First-principles data

Task: estimate the MACE-MPA-0 (machine-learned potential) result for CuNi$_{2}$Ti (P4/mmm, no. 123).
Answer: formation energy -0.3 eV/atom

Task: estimate the HSE06 result for Al$_{4}$GaN$_{2}$As$_{3}$ (I$\bar{4}$m2, no. 119).
Answer: formation energy -0.6 eV/atom

Q: What does SCAN+rVV10 give for Al$_{3}$AgMg$_{3}$Ge$_{2}$ (P$\bar{6}$2m, no. 189) (remark: doubtful: it includes the strain energy of another functional's geometry)?
A: The formation energy is -0.2 eV/atom.

Q: What does RPA@r2SCAN give for AlAuZr (F$\bar{4}$3m, no. 216)?
A: The formation energy is -0.6 eV/atom.